Calculated properties

DD-PBE0 on HSE06 geometries gives Ru(Al) in alpha-Al2O3 (R-3c, rhombohedral) (charge +1, spin 1, about C1 symmetry, nucleus: Al with 6 O at 1.83 to 2.00 Å, 2.85 Å from the atom with the most spin) an aluminum-27 nuclear quadrupole coupling eQV_zz/h of -2.43 MHz and a site spin magnetisation (Voronoi-cell integration) of 0.001 electrons.